formula, space group, case, functional, "average in-plane normal stress (+ tensile, − compressive) [GPa]"
PdAuAg2, Pmm2, -3% biaxial strain in the (001) plane, DFT (PBEsol), -7.255